Within transition-state theory on optB88-vdW//r2SCAN+rVV10, the reaction [CH3S]* + Hf(NMe2)4 → NMe2* + [CH3S]Hf(NMe2)3 (Hf(NMe2)4 = tetrakis(dimethylamido)hafnium) at a full inhibitor layer of methanethiol (bound by MeSH → CH3S* + ½ H2; 6.3 per nm²), less one molecule per cell, on pristine Ru(0001) (1.57 nm² slab cell, gas phase at 10 Pa) (remark: not checked against measurements; no saddle was found; the products lie above the transition state; with estimated vibrations) is found to have a log₁₀ of the net reaction rate per surface site (s⁻¹) at 150 °C, side reactions ignored of -15.1, a log₁₀ of the net reaction rate per surface site (s⁻¹) at 250 °C, side reactions ignored of -11.7 and a log₁₀ of the net reaction rate per surface site (s⁻¹) at 350 °C, side reactions ignored of -9.4.

The reaction O-[C3H9Si]* + MoO2Cl2 → O-MoOCl2(O[C3H9Si])* at a full inhibitor layer of (dimethylamino)trimethylsilane (bound by SiMe3(NMe2) + H* → SiC3H9* + C2H7N; 2.5 per nm²), less one molecule per cell, on amorphous HfO2 with 6.7 OH per nm² (1.19 nm² cell, gas at 10 Pa) was studied in transition-state theory on optB88-vdW//r2SCAN+rVV10 (remark: not checked against measurements; one patch of a glass that a learned potential made; with estimated vibrations), where its log₁₀ of the net reaction rate per surface site (s⁻¹) at 250 °C, side reactions ignored equals -7.2, its log₁₀ of the net reaction rate per surface site (s⁻¹) at 400 °C, side reactions ignored equals -5.9 and its log₁₀ of the net reaction rate per surface site (s⁻¹) at 550 °C, side reactions ignored equals -5.5.

Within transition-state theory on r2SCAN+rVV10, the reaction AlMe3 → AlMe2* + Me* (AlMe3 = trimethylaluminium) on Cu2O(100) with 5.6 bridging OH per nm² (a model of copper's native oxide) (1.43 nm² cell, gas at 10 Pa) (remark: this method missed its lab check on sticking probabilities; the product can fall back, so it assumes a further step that takes 1 s; the saddle covers only part of the step; with estimated vibrations) is found to have a log₁₀ of the net reaction rate per surface site (s⁻¹) at 150 °C, side reactions ignored of -4.3, a log₁₀ of the net reaction rate per surface site (s⁻¹) at 250 °C, side reactions ignored of -4.2, a log₁₀ of the net reaction rate per surface site (s⁻¹) at 350 °C, side reactions ignored of -5.7 and a log₁₀ of the net reaction rate per surface site (s⁻¹) at 450 °C, side reactions ignored of -6.8.

Within transition-state theory on r2SCAN+rVV10, the reaction HfCl4 → HfCl3* + Cl* at a full inhibitor layer of bis(dimethylamino)dimethylsilane (bound by SiMe2(NMe2)2 → SiC4H12N* + C2H6N*; 1.3 per nm²), less one molecule per cell, on pristine W(110) (1.48 nm² slab cell, gas phase at 10 Pa) (remark: not checked against measurements; the product can fall back, so it assumes a further step that takes 1 s; with estimated vibrations) is found to have a log₁₀ of the net reaction rate per surface site (s⁻¹) at 150 °C, side reactions ignored of -1.1, a log₁₀ of the net reaction rate per surface site (s⁻¹) at 250 °C, side reactions ignored of -0.8 and a log₁₀ of the net reaction rate per surface site (s⁻¹) at 350 °C, side reactions ignored of -0.6.

Within transition-state theory on r2SCAN+rVV10, the reaction Mo(CO)6 → MoC6O6(NH2)* (in which the surface's Si-N bond parts, with what it took from the surface in brackets) at a full inhibitor layer of trichloro(propyl)silane (bound by Si(nPr)Cl3 + H* → SiC3H7Cl2* + HCl; 2.6 per nm²), less one molecule per cell, on amorphous Si3N4 with 4.3×10¹⁴ cm⁻² NH2 and 4.3×10¹⁴ cm⁻² NH (1.16 nm² slab cell, gas phase at 10 Pa) (remark: not checked against measurements; from a constrained structure, not a true saddle; its edge-sharing tetrahedra may be unusually reactive; one patch of a glass that a learned potential made; the product can fall back, so it assumes a further step that takes 1 s; the slab has a lower form; with estimated vibrations) is found to have a log₁₀ of the net reaction rate per surface site (s⁻¹) at 150 °C, side reactions ignored of -19.8, a log₁₀ of the net reaction rate per surface site (s⁻¹) at 250 °C, side reactions ignored of -16.6 and a log₁₀ of the net reaction rate per surface site (s⁻¹) at 350 °C, side reactions ignored of -15.9.

The reaction HfCp(OMe)3 → C8H13HfO3* + H* (by C-H scission; HfCp(OMe)3 = (cyclopentadienyl)trimethoxohafnium) on bare Cu(111) (0.88 nm² cell, gas at 10 Pa) was studied in transition-state theory on optB88-vdW//r2SCAN+rVV10 (remark: r2SCAN+rVV10 missed its lab check on sticking probabilities; assumes that the H is carried off; crowded by its periodic images; with estimated vibrations), where its log₁₀ of the net reaction rate per surface site (s⁻¹) at 150 °C, side reactions ignored equals -7.6, its log₁₀ of the net reaction rate per surface site (s⁻¹) at 250 °C, side reactions ignored equals -6.9, its log₁₀ of the net reaction rate per surface site (s⁻¹) at 350 °C, side reactions ignored equals -6.4 and its log₁₀ of the net reaction rate per surface site (s⁻¹) at 450 °C, side reactions ignored equals -6.1.

Within transition-state theory on rev-vdW-DF2//r2SCAN+rVV10, the reaction O-H* + SiMe(NMe2)3 → O-SiMe(NMe2)2* + HNMe2 (SiMe(NMe2)3 = tris(dimethylamino)(methyl)silane) on amorphous SiO2 with 4.1 OH per 100 Å² of surface (1.45 nm² slab cell, gas phase at 10 Pa) (remark: this method missed its lab check on sticking probabilities; one patch of a glass that a learned potential made; the slab has a lower form) is found to have a log₁₀ of the net reaction rate per surface site (s⁻¹) at 150 °C, side reactions ignored of -1.4, a log₁₀ of the net reaction rate per surface site (s⁻¹) at 250 °C, side reactions ignored of -2.0, a log₁₀ of the net reaction rate per surface site (s⁻¹) at 350 °C, side reactions ignored of -2.3 and a log₁₀ of the net reaction rate per surface site (s⁻¹) at 450 °C, side reactions ignored of -2.6.

Within transition-state theory on optB88-vdW//r2SCAN+rVV10, the reaction Ru(tmm)(CO)3 → Ru(tmm)(CO)2* + CO (Ru(tmm)(CO)3 = tricarbonyl(trimethylenemethane)ruthenium) at a full inhibitor layer of (dimethylamino)trimethylsilane (bound by SiMe3(NMe2) + H* → SiC3H9* + C2H7N; 2.5 per nm²) on amorphous Si2N2O with 1.7 NH2, 3.4 OH and 3.4 NH per nm² (1.18 nm² cell, gas at 10 Pa) (remark: not checked against measurements; a spectator ligand has slipped on or left its metal; from a constrained structure, not a true saddle; its edge-sharing tetrahedra may be unusually reactive; one patch of a glass that a learned potential made; the slab has a lower form; with estimated vibrations) is found to have a log₁₀ of the net reaction rate per surface site (s⁻¹) at 150 °C, side reactions ignored of -25.3, a log₁₀ of the net reaction rate per surface site (s⁻¹) at 250 °C, side reactions ignored of -20.5 and a log₁₀ of the net reaction rate per surface site (s⁻¹) at 350 °C, side reactions ignored of -17.2.

The reaction BuPO3H2 → O2P(OH)Bu* + H* (by O-H scission; BuPO3H2 = butylphosphonic acid) on wurtzite CoO(0001) with 5.7 bridging OH per nm² (a model of native cobalt oxide) (1.40 nm² slab cell, gas phase at 10 Pa) was studied in transition-state theory on HSE06-D3(BJ)//r2SCAN+rVV10 (remark: r2SCAN+rVV10 missed its lab check on sticking probabilities; an upper limit; no saddle was found), where its log₁₀ of the net reaction rate per surface site (s⁻¹) at 150 °C, side reactions ignored equals 4.3, its log₁₀ of the net reaction rate per surface site (s⁻¹) at 250 °C, side reactions ignored equals 4.3, its log₁₀ of the net reaction rate per surface site (s⁻¹) at 350 °C, side reactions ignored equals 4.3 and its log₁₀ of the net reaction rate per surface site (s⁻¹) at 450 °C, side reactions ignored equals 4.1.

Within transition-state theory on r2SCAN+rVV10, the reaction O-H* + Hf(NMe2)4 → O-Hf(NMe2)3* + HNMe2 (Hf(NMe2)4 = tetrakis(dimethylamido)hafnium) at a full inhibitor layer of acetylacetone (enol) (bound by Hacac + OH* → C5H7O2* + H2O; 3.6 per nm²), less one molecule per cell, on amorphous Al2O3 with 7.2 OH per 100 Å² of surface (1.11 nm² slab cell, gas phase at 10 Pa) (remark: not checked against measurements; an unconfirmed saddle; one patch of a glass that a learned potential made; the separated products may be too high; the slab has a lower form; with estimated vibrations) is found to have a log₁₀ of the net reaction rate per surface site (s⁻¹) at 150 °C, side reactions ignored of -14.1, a log₁₀ of the net reaction rate per surface site (s⁻¹) at 250 °C, side reactions ignored of -12.9 and a log₁₀ of the net reaction rate per surface site (s⁻¹) at 350 °C, side reactions ignored of -12.0.

Within transition-state theory on r2SCAN+rVV10, the reaction [C4H9S]* + MoO2Cl2 → Cl* + [C4H9S]MoO2Cl at a full inhibitor layer of butanethiol (bound by BuSH + OH* → C4H9S* + H2O; 4.1 per nm²) on a-WO3 with 4.1 OH/nm² (W native oxide model) (1.46 nm² slab cell, gas phase at 10 Pa) (remark: not checked against measurements; from a constrained structure, not a true saddle; one patch of a glass that a learned potential made; the separated products may be too high; with estimated vibrations) is found to have a log₁₀ of the net reaction rate per surface site (s⁻¹) at 250 °C, side reactions ignored of -8.7, a log₁₀ of the net reaction rate per surface site (s⁻¹) at 400 °C, side reactions ignored of -6.9 and a log₁₀ of the net reaction rate per surface site (s⁻¹) at 550 °C, side reactions ignored of -5.7.

Within transition-state theory on rev-vdW-DF2//r2SCAN+rVV10, the reaction Si-H* + SiH2I2 → Si-SiH2I* + HI on Si(100)-2×1:H, with a single H on every dimer atom (1.18 nm² slab cell, gas phase at 10 Pa) (remark: this method missed its lab check on sticking probabilities; an upper limit; other bonds change too; the saddle may be that of another motion; with estimated vibrations) is found to have a log₁₀ of the net reaction rate per surface site (s⁻¹) at 150 °C, side reactions ignored of -13.8, a log₁₀ of the net reaction rate per surface site (s⁻¹) at 250 °C, side reactions ignored of -11.2, a log₁₀ of the net reaction rate per surface site (s⁻¹) at 350 °C, side reactions ignored of -9.4 and a log₁₀ of the net reaction rate per surface site (s⁻¹) at 450 °C, side reactions ignored of -8.1.

The reaction Ru(chd)(CO)3 → RuC9H8O3* (in which its Ru-C bond parts; Ru(chd)(CO)3 = tricarbonyl(1,3-cyclohexadiene)ruthenium) on pristine Pt(111) (1.07 nm² slab cell, gas phase at 10 Pa) was studied in transition-state theory on rev-vdW-DF2//r2SCAN+rVV10 (remark: this method missed its lab check on sticking probabilities; its electronic state is in doubt; the adsorbed molecule has a nearly broken bond; the saddle may be that of another motion; with estimated vibrations), where its log₁₀ of the net reaction rate per surface site (s⁻¹) at 150 °C, side reactions ignored equals -11.5, its log₁₀ of the net reaction rate per surface site (s⁻¹) at 250 °C, side reactions ignored equals -6.8, its log₁₀ of the net reaction rate per surface site (s⁻¹) at 350 °C, side reactions ignored equals -3.6 and its log₁₀ of the net reaction rate per surface site (s⁻¹) at 450 °C, side reactions ignored equals -1.6.

The reaction [C2H3O2]* + MoOF4 → F* + [C2H3O2]MoOF3* at a full inhibitor layer of acetic acid (bound by AcOH → C2H3O2* + ½ H2; 5.6 per nm²) on clean TiN (100) facet (1.78 nm² slab cell, gas phase at 10 Pa) was studied in transition-state theory on optB88-vdW//r2SCAN+rVV10 (remark: not checked against measurements; each molecule is taken to wait as the bound ion; its electronic state is in doubt; the adsorbed precursor is ionized, so this holds only at about one per cell; the product can fall back, so it assumes a further step that takes 1 s; with estimated vibrations), where its log₁₀ of the net reaction rate per surface site (s⁻¹) at 250 °C, side reactions ignored equals -3.8, its log₁₀ of the net reaction rate per surface site (s⁻¹) at 400 °C, side reactions ignored equals -6.1 and its log₁₀ of the net reaction rate per surface site (s⁻¹) at 550 °C, side reactions ignored equals -7.5.

The reaction [C5H7O2]* + Mo(C6H6)2 → [C5H7O2]Mo(C6H6)* + C6H6 at a full inhibitor layer of acetylacetone (enol) (bound by Hacac → C5H7O2* + ½ H2; 3.3 per nm²), less one molecule per cell, on bare Mo(110) (1.54 nm² cell, gas at 10 Pa) was studied in transition-state theory on rev-vdW-DF2//r2SCAN+rVV10 (remark: not checked against measurements; a structure isn't fully relaxed; from a constrained structure, not a true saddle; other bonds change too; the constraint may raise the top; with estimated vibrations), where its log₁₀ of the net reaction rate per surface site (s⁻¹) at 150 °C, side reactions ignored equals -22.6, its log₁₀ of the net reaction rate per surface site (s⁻¹) at 250 °C, side reactions ignored equals -18.5 and its log₁₀ of the net reaction rate per surface site (s⁻¹) at 350 °C, side reactions ignored equals -15.6.

The reaction O-H* + Hf(NMe2)4 → O-Hf(NMe2)3* + HNMe2 (Hf(NMe2)4 = tetrakis(dimethylamido)hafnium) on hydroxylated m-ZrO2(-111) with 4.5 bridging OH/nm² (1.33 nm² slab cell, gas phase at 10 Pa) was studied in transition-state theory on optB88-vdW//r2SCAN+rVV10 (remark: r2SCAN+rVV10 missed its lab check on sticking probabilities; includes a rearrangement of the surface), where its log₁₀ of the net reaction rate per surface site (s⁻¹) at 150 °C, side reactions ignored equals 4.1, its log₁₀ of the net reaction rate per surface site (s⁻¹) at 250 °C, side reactions ignored equals 4.1, its log₁₀ of the net reaction rate per surface site (s⁻¹) at 350 °C, side reactions ignored equals 4.0 and its log₁₀ of the net reaction rate per surface site (s⁻¹) at 450 °C, side reactions ignored equals 4.0.